Simulation summary

| formula | symmetry | functional | volume [Å³/atom] |
|---|---|---|---|
| TaOsIr2 | P4/mmm | r²SCAN | 14.8 |
| CuAu$_{8}$In$_{7}$Se$_{16}$ | P2 | r²SCAN | 28.2 |
| K$_{2}$VSbS$_{5}$ | Pnma | r2SCAN+rVV10 | 27.2 |
| Cr2Si9C9P4 | R3m | r²SCAN | 11.3 |
| InHfS2 | R3m | r²SCAN | 23.7 |
| CuV$_{2}$O$_{6}$ (copper metavanadate) | P2$_{1}$/c | r2SCAN+U | 11.6 |
| LaNi$_{2}$Zn$_{3}$ | P6/mmm | r²SCAN | 16.1 |
| VAl2Ge | I4/mmm | r²SCAN | 14.8 |
| Cu$_{5}$Au$_{3}$Te | Cmcm | r²SCAN | 16.3 |
| TiGeO$_{3}$ | R-3 | r2SCAN+U | 14.6 |
| TaMoGeB2 | Pmmn | r²SCAN | 11.6 |
| BaCo2B2 | I4/mmm | r²SCAN | 14.9 |
| AgGaTeSe | I2$_{1}$2$_{1}$2$_{1}$ | r2SCAN+rVV10 | 27.3 |
| Sr$_{7}$Cu$_{16}$MgO$_{24}$ | P1 | r2SCAN+U | 13.0 |
| MoC (molybdenum monocarbide) | Immm | r²SCAN | 10.5 |
| LiCuZnTe$_{2}$ | R3m | r²SCAN | 23.3 |